DFT results

1. bare TiN(100), reaction MoF6 → MoF5* + F*, 1.16 nm² cell: optB88-vdW//r²SCAN+rVV10 (remark: not checked against measurements; the path was followed in a higher electronic state) reaction energy (from the separated reactants to the adsorbed products) -6.13 eV
2. Ruddlesden-Popper Sr3Ti2O7 with 2 Ba for Sr in 2 formula units, lowest arrangement found, stress-free, space group I4/mmm, the ideal Ruddlesden-Popper cell's axes a ≤ b, single domain at 0 K and fixed strain: r²SCAN+rVV10 with PBEsol's Born charges and ε∞ (remark: this method missed its lab check; functionals disagree over twofold along one direction) lowest principal static permittivity 31.2, middle principal static permittivity 310, highest principal static permittivity 323
3. bare Ru(0001), reaction [C3H7O]* + HfCl4 → Cl* + [C3H7O]HfCl3* at a full inhibitor layer of isopropanol (bound by iPrOH → C3H7O* + ½ H2; 3.8 per nm²), less one molecule per cell,, 1.57 nm² cell: rev-vdW-DF2//r²SCAN+rVV10 (remark: not checked against measurements; the separated products may be too high) reaction energy (from the separated reactants to the separated products) -0.46 eV
4. amorphous SiO2 with 4.1 OH per nm², dimethylbis(methylcyclopentadienyl)hafnium adsorbed on a full inhibitor layer of (dimethylamino)trimethylsilane (bound by SiMe3(NMe2) + H* → SiC3H9* + C2H7N; 2.8 per nm²), 1.45 nm² cell: r²SCAN+rVV10 (remark: not checked against measurements; one patch of a glass that a learned potential made; the slab has a lower form) molecular adsorption energy (negative if bound) -0.63 eV
5. elementary step Si₂H₆_ad → 2 SiH₃_ad on Mo(110) with a F precoverage of 10.7 × 10¹⁴ atoms/cm², lateral cell area: 1.12 nm²: RPBE//rev-vdW-DF2 (remark: not checked against measurements; the layer rearranges into a higher form than its reference, and a lower one may exist; an adsorbed state may be short-lived; it may split as it lands; the layer has a lower arrangement that the search missed) reaction energy (each species adsorbed separately) -2.87 eV
6. amorphous InGaZnO₄ with a surface OH density of 6.9 nm⁻², reaction O-H* + BCl3 → O-BCl2* + HCl (first ligand exchange), lateral cell size 1.16 nm²: r²SCAN+rVV10 (remark: one patch of a glass that a learned potential made; other bonds change too; the saddle covers only part of the step) calculated gap of the thin slab with its surface states (at the transition state) 1.84 eV
7. gaseous GeCl4(py), name: tetrachloro(pyridine)germanium: ωB97M-V//ωB97X-D3(BJ) change in the anion's energy on relaxing from the neutral's geometry (the anion is in loosely held pieces) -1.73 eV
8. TiO₂ anatase, (001) film clamped to the lattice of SrRuO3, space group P41212, the ideal anatase cell's axes a ≤ b, single domain at 0 K and fixed strain: DFT-PBEsol (remark: the same calculation in r2SCAN+rVV10 missed its lab check) permittivity between fields of ±1 MV/cm (normal to the film) 64.5, polarization induced by 1 MV/cm (normal to the film) 5.63 μC/cm², energy density stored at 1 MV/cm (normal to the film) 2.74 J/cm³